DFT results

CuIn2AsTe2 [#119], neutral Cu-site vacancy (VCu), Cu-rich by r2SCAN => formation energy 0.27 eV
SrNi4O8 [#166], neutral Ni-site vacancy (VNi), Ni-rich by r2SCAN => formation energy 4.41 eV